r²SCAN-D4//ωB97X-D3(BJ) run on homogeneous gas-phase protolytic reaction between SiBr₂I₂ and HI producing SiBrI₃ and HBr (remark: the same calculation in ωB97M-V missed its lab check on activation energies) finished: activation enthalpy ΔH‡ at 298 K for the singlet pathway from isolated reactants = 152.7 kJ mol⁻¹
PBE0-D3(BJ)//ωB97X-D3(BJ) run on the gas-phase ligand exchange AlH(CH3)2 + SiF4 → AlH(CH3)F + SiF3CH3 (remark: not checked against measurements) finished: activation enthalpy ΔH‡ at 298 K for the singlet pathway from isolated reactants = 26.9 kJ mol⁻¹
PBE0-D3(BJ)//ωB97X-D3(BJ) run on the gas-phase ligand exchange GeH(CH3)3 + Al(CH3)3 → Ge(CH3)4 + AlH(CH3)2 (remark: not checked against measurements) finished: activation enthalpy ΔH‡ at 298 K for the singlet pathway from isolated reactants = 84.6 kJ mol⁻¹
r²SCAN-D4//ωB97X-D3(BJ) run on homogeneous gas-phase protolytic reaction between SiH₃OCH₃ and H₂ producing SiH₄ and CH₃OH (remark: the same calculation in ωB97M-V missed its lab check on activation energies) finished: activation enthalpy ΔH‡ at 298 K for the singlet pathway from isolated reactants = 200.6 kJ mol⁻¹
ωB97M-V//ωB97X-D3(BJ) run on CrO₂Cl₂ + Si₂Cl₆ → CrO₂(SiCl₃)Cl + SiCl₄ (silylation, gas phase) (remark: not checked against measurements) finished: activation enthalpy ΔH‡ at 298 K for the singlet pathway from isolated reactants = 216.1 kJ mol⁻¹
CCSD(T)//ωB97X-D3(BJ) run on vapor-phase conversion of Pt(CH₃)₂(CO)₂ and N₂O to PtO(CH₃)₂(CO)₂ and N₂ via oxygen transfer (remark: the same calculation in ωB97M-V missed its lab check on activation energies; a far lower saddle may exist; its basis overbinds saddles with such heavy atoms, so the barrier is probably too low) finished: activation enthalpy ΔH‡ at 298 K for the singlet pathway from isolated reactants = 201.1 kJ mol⁻¹
PW6B95-D3(BJ)//ωB97X-D3(BJ) run on bimolecular gas-phase exchange Ti(C₂H₅)Cl₃ + Zn(C₂H₅)₂ → Ti(C₂H₅)₂Cl₂ + Zn(C₂H₅)Cl (remark: not checked against measurements; the saddle lies below the separated products; a lower saddle may exist) finished: activation enthalpy ΔH‡ at 298 K for the singlet pathway from isolated reactants = -6.0 kJ mol⁻¹
ωB97M-V//ωB97X-D3(BJ) run on the gas-phase oxidative addition IrCl(CO)2 + CH3CH2I → Ir(C2H5)ClI(CO)2 (remark: this method missed its lab check on activation energies; backside and radical paths weren't searched) finished: activation enthalpy ΔH‡ at 298 K for the singlet pathway from isolated reactants = 7.1 kJ mol⁻¹
PBE0-D3(BJ)//ωB97X-D3(BJ) run on vapor-phase conversion of SiH(CH₃)₃ and NH₂ into SiH(CH₂)(CH₃)₂ and NH₃ by an abstraction mechanism (remark: the same calculation in ωB97M-V missed its lab check on activation energies) finished: H(TS) − H(separated reactants) at 298 K on the doublet (S = 1/2) surface = 17.0 kJ mol⁻¹
PBE0-D3(BJ)//ωB97X-D3(BJ) run on the gas-phase oxidative addition RhH(PF3)3 + CH4 → RhH2(CH3)(PF3)3 (remark: the same calculation in ωB97M-V missed its lab check on activation energies) finished: activation enthalpy ΔH‡ at 298 K for the singlet pathway from isolated reactants = 80.9 kJ mol⁻¹
ωB97M-V//ωB97X-D3(BJ) run on vapor-phase protolysis MoOF₄ + (CH₃)₃CNH₂ -> MoO((CH₃)₃CNH)F₃ + HF (remark: this method missed its lab check on activation energies) finished: activation enthalpy ΔH‡ at 298 K for the singlet pathway from isolated reactants = 20.3 kJ mol⁻¹
PBE0-D3(BJ)//ωB97X-D3(BJ) run on gas-phase abstraction Rh(EtCp)(chd) + F → Rh(cyclo[C(CHCH3)CHCHCHCH])(chd) + HF, chd: 1,3-cyclohexadiene (remark: the same calculation in ωB97M-V missed its lab check on activation energies) finished: H(TS) − H(separated reactants) at 298 K on the doublet (S = 1/2) surface = -157.8 kJ mol⁻¹
PW6B95-D3(BJ)//ωB97X-D3(BJ) run on gas-phase insertion TiCpCl3 + SiF2 → Ti(SiClF2)CpCl2 (remark: the same calculation in ωB97M-V missed its lab check on activation energies) finished: activation enthalpy ΔH‡ at 298 K for the singlet pathway from isolated reactants = -8.7 kJ mol⁻¹
ωB97M-V//ωB97X-D3(BJ) run on gas-phase protolysis TaH3Cp2 + CH3C(O)OH → TaH2(CH3C(O)O)Cp2 + H2 (remark: this method missed its lab check on activation energies; part of the path wasn't followed, so the barrier may be higher) finished: activation enthalpy ΔH‡ at 298 K for the singlet pathway from isolated reactants = 85.0 kJ mol⁻¹
PW6B95-D3(BJ)//ωB97X-D3(BJ) run on homogeneous gas-phase protolytic reaction between WH₃F₃ and H₂ producing WH₄F₂ and HF (remark: the same calculation in ωB97M-V missed its lab check on activation energies) finished: activation enthalpy ΔH‡ at 298 K for the singlet pathway from isolated reactants = 117.6 kJ mol⁻¹
PW6B95-D3(BJ)//ωB97X-D3(BJ) run on gas-phase abstraction Al(CH3CH(CH3)O)(CH3)2 + F → Al(CH3CH(CH3)O)(CH2)(CH3) + HF (remark: the same calculation in ωB97M-V missed its lab check on activation energies; the saddle lies below the separated products) finished: H(TS) − H(separated reactants) at 298 K on the doublet (S = 1/2) surface = -178.6 kJ mol⁻¹
ωB97M-V//ωB97X-D3(BJ) run on gas-phase protolysis MnCp2 + PH3 → Mn(PH2)Cp + CpH (remark: this method missed its lab check on activation energies; a ground state's spin is unsure) finished: activation enthalpy at 298 K (from separated reactants, sextet path) = 102.2 kJ/mol
r²SCAN-D4//ωB97X-D3(BJ) run on gas-phase reaction MoCp2 + C6H5OH → MoH(OC6H5)Cp2, second reactant: a molecular model of a phenolic hydroxyl; surface modeled: an oxidised carbon mask, or a resist (remark: not checked against measurements) finished: activation enthalpy ΔH‡ at 298 K for the singlet pathway from isolated reactants = 15.4 kJ mol⁻¹
PBE0-D3(BJ)//ωB97X-D3(BJ) run on gas-phase silylation Ti(CH3)2Cp2 + Si2H6 → Ti(SiH3)(CH3)Cp2 + SiH3CH3 (remark: not checked against measurements; part of the path wasn't followed, so the barrier may be higher) finished: activation enthalpy ΔH‡ at 298 K for the singlet pathway from isolated reactants = 178.5 kJ mol⁻¹
r²SCAN-D4//ωB97X-D3(BJ) run on homogeneous gas-phase protolytic reaction between Ni(CH₂CHCH₂)₂ and CH₃CH₂OH producing Ni(CH₂CHCH₂)(CH₃CH₂O) and CH₃CHCH₂ (remark: the same calculation in ωB97M-V missed its lab check on activation energies; the saddle lies below the separated products) finished: activation enthalpy ΔH‡ at 298 K for the singlet pathway from isolated reactants = 27.8 kJ mol⁻¹
CCSD(T)//ωB97X-D3(BJ) run on protonolysis reaction AlH(CH₃)₂ + (CH₃)₂NNH₂ → Al(CH₃N(CH₃)NH)(CH₃)₂ + H₂ in the gas phase (remark: the same calculation in ωB97M-V missed its lab check on activation energies) finished: activation enthalpy ΔH‡ at 298 K for the singlet pathway from isolated reactants = -1.5 kJ mol⁻¹
ωB97M-V//ωB97X-D3(BJ) (ωB97X-V for some structures) run on formation of W(N(CH₃)₂)Br₄ and SiH₃Br from WBr₅ and SiH₃N(CH₃)₂ by gas-phase ligand exchange (remark: not checked against measurements; strong spin-orbit coupling is left out) finished: H(TS) − H(separated reactants) at 298 K on the doublet (S = 1/2) surface = 1.1 kJ mol⁻¹
PBE0-D3(BJ)//ωB97X-D3(BJ) run on homogeneous gas-phase protolytic reaction between SiF₄ and CH₃CH₂OH producing SiF₃OCH₂CH₃ and HF (remark: the same calculation in ωB97M-V missed its lab check on activation energies) finished: activation enthalpy ΔH‡ at 298 K for the singlet pathway from isolated reactants = 66.2 kJ mol⁻¹
PW6B95-D3(BJ)//ωB97X-D3(BJ) run on the gas-phase oxidative addition Ir(EtCp)(CO) + SiH4 → IrH(EtCp)(SiH3)(CO) (remark: the same calculation in ωB97M-V missed its lab check on activation energies; strong spin-orbit coupling is left out) finished: enthalpy of activation at 298 K (triplet pathway, from separated reactants) = 3.3 kJ mol⁻¹